Simulation summary

Calculations on the 12 O atoms (those within 4 Å of the defect) at an O vacancy (charge +2; the missing O was bonded to 1 In, 1 Ga and 2 Zn; nearest metals In at 2.4 Å, Zn at 2.4 Å, Ga at 2.6 Å, Zn at 3.0 Å and Zn at 3.2 Å) in amorphous InGaZnO4 (cooled at 270 K/ps) with DFT (r2SCAN) (remark: not checked against measurements; a learned potential made the glass; without the cell's charged background, about 0.2 eV higher per unit of positive charge) yield a site-averaged initial-state O 1s CLBE shift relative to the same sites without the defect of 0.08 eV.